Simulation summary

[harmonic transition-state theory on RPBE//rev-vdW-DF2] the reaction Mo(acac)2* → Mo(acac)* + acac* on Mo(110), acac: acetylacetonate (remark: only an estimate, as no saddle converged): log10(k_1/s⁻¹), forward step, T = 200 °C = -2.6, log10(k_1/s⁻¹), forward step, T = 300 °C = 0.2, log10(k_1/s⁻¹), forward step, T = 400 °C = 2.2, 300 °C reverse rate constant per site at unit coverages, log10(k/s⁻¹) = -2.7
[harmonic transition-state theory on rev-vdW-DF2] reaction Ir(chd)* + O* → Ir(cyclo[CH2CHCHCHCHCH])* + OH* on Ir(111), chd: 1,3-cyclohexadiene (remark: this method missed its lab check on barriers): log10(k_f/s⁻¹) at 200 °C, per site at unit coverages = 2.1, log10(k_f/s⁻¹) at 300 °C, per site at unit coverages = 4.0, log10(k_f/s⁻¹) at 400 °C, per site at unit coverages = 5.3, 300 °C reverse rate constant per site at unit coverages, log10(k/s⁻¹) = 5.3
[harmonic transition-state theory on optB88-vdW//rev-vdW-DF2] decomposition of surface-bound CCCC to 2 surface-bound C2 fragments on the Rh(211) facet (remark: the same calculation in rev-vdW-DF2 missed its lab check on barriers): log10(k_1/s⁻¹), forward step, T = 200 °C = 6.1, log10(k_1/s⁻¹), forward step, T = 300 °C = 7.4, log10(k_1/s⁻¹), forward step, T = 400 °C = 8.3, 300 °C reverse rate constant per site at unit coverages, log10(k/s⁻¹) = 0.4
[harmonic transition-state theory on r2SCAN+rVV10//rev-vdW-DF2] reaction Ru(dmpd)2* → Ru(CH3C(CH)CHC(CH2)CH3)(dmpd)* + H* on Ru(10-15), dmpd: 2,4-dimethylpentadienyl (remark: the same calculation in rev-vdW-DF2 missed its lab check on barriers): log10(k_1/s⁻¹), forward step, T = 200 °C = 13.0, log10(k_1/s⁻¹), forward step, T = 300 °C = 13.1, log10(k_1/s⁻¹), forward step, T = 400 °C = 13.1, 300 °C reverse rate constant per site at unit coverages, log10(k/s⁻¹) = -2.7, log10 of the reaction probability per gas-surface collision at 300 °C = 0.0
[harmonic transition-state theory on optB88-vdW//rev-vdW-DF2] the reaction MoO2Cl2* → MoOCl2* + O* on Si-terminated Mo5Si3(110) (remark: the same calculation in rev-vdW-DF2 missed its lab check on barriers; the saddle has no imaginary mode on a rigid slab; the barrier may be too low, as DFT didn't follow the whole path; it probably has a faster way to split): log10(k_1/s⁻¹), forward step, T = 200 °C = 11.1, log10(k_1/s⁻¹), forward step, T = 300 °C = 11.5, log10(k_1/s⁻¹), forward step, T = 400 °C = 11.7, 300 °C reverse rate constant per site at unit coverages, log10(k/s⁻¹) = 2.5, log10 of the reaction probability per gas-surface collision at 300 °C = 0.0
[harmonic transition-state theory on rev-vdW-DF2] elementary step SiI₂N(C(CH₃)(NCH₃))(CH₃)* → SiIN(C(CH₃)(NCH₃))(CH₃)* + I* on the nickel-terminated (100) surface of δ-Ni₂Si (lattice parameters b < a < c) (remark: this method missed its lab check on barriers): log10(k_1/s⁻¹), forward step, T = 200 °C = 12.0, log10(k_1/s⁻¹), forward step, T = 300 °C = 12.1, log10(k_1/s⁻¹), forward step, T = 400 °C = 12.2
[harmonic transition-state theory on RPBE//rev-vdW-DF2] *CHOH → *COH + *H on the Al/Co-terminated CoAl(110) facet (remark: no saddle, as the path falls straight to the products): log10(k_1/s⁻¹), forward step, T = 200 °C = 13.0, log10(k_1/s⁻¹), forward step, T = 300 °C = 13.1, log10(k_1/s⁻¹), forward step, T = 400 °C = 13.1, 300 °C reverse rate constant per site at unit coverages, log10(k/s⁻¹) = 2.9
[harmonic transition-state theory on optB88-vdW//rev-vdW-DF2] Cl transfer from adsorbed cyclo[CH(SiCl₃)CHCHCHCH] to the Si-terminated tetragonal MoSi₂(112) surface to form adsorbed cyclo[CH(SiCl₂)CHCHCHCH] (remark: the same calculation in rev-vdW-DF2 missed its lab check on barriers): log10(k_1/s⁻¹), forward step, T = 200 °C = -2.5, log10(k_1/s⁻¹), forward step, T = 300 °C = 0.5, log10(k_1/s⁻¹), forward step, T = 400 °C = 2.6, log10 of the reaction probability per gas-surface collision at 300 °C = -1.8
[harmonic transition-state theory on optB88-vdW//rev-vdW-DF2] reaction Ir(Me-amd)* → Ir(CH3NC(CH2)NCH3)* + H* on Si-terminated IrSi(011) (axes b < a < c), Me-amd: N,N'-dimethylacetamidinate (remark: the same calculation in rev-vdW-DF2 missed its lab check on barriers): log10(k_1/s⁻¹), forward step, T = 200 °C = 0.7, log10(k_1/s⁻¹), forward step, T = 300 °C = 2.7, log10(k_1/s⁻¹), forward step, T = 400 °C = 4.2, 300 °C reverse rate constant per site at unit coverages, log10(k/s⁻¹) = 4.8